Simulation summary

At the r2SCAN level, CCo2MgNi (#123) shows an EFG tensor eigenvalue Vzz for Mg of -0.39 ×10²¹ V/m², a (Vxx − Vyy)/Vzz at the Mg site of 0.00, an absolute value of the nuclear quadrupole coupling constant of magnesium of 1.89 MHz, a position of the highest-frequency peak in the magnesium NQR spectrum of 0.567 MHz, an EFG tensor eigenvalue Vzz for Co of -4.99 ×10²¹ V/m² and a (Vxx − Vyy)/Vzz at the Co site of 0.10.
According to r2SCAN+rVV10, La4PSbTe2 (#10) has an EFG tensor eigenvalue Vzz for Sb of 1.50 ×10²¹ V/m², a (Vxx − Vyy)/Vzz at the Sb site of 0.12, an absolute value of the nuclear quadrupole coupling constant of antimony of 19.7 MHz, a position of the highest-frequency peak in the antimony NQR spectrum of 5.91 MHz, an EFG tensor eigenvalue Vzz for P of 0.38 ×10²¹ V/m² and a (Vxx − Vyy)/Vzz at the P site of 0.52.